- transition state of the gas-phase protolysis Sc(N(CH3)2)3 + N2H4 → Sc(N(CH3)2)2(NH2NH) + HN(CH3)2, singlet pathway: ωB97X-D3(BJ) H-N distance (forming bond) 1.38 angstrom, Mayer bond order of the developing hydrogen–nitrogen bond 0.38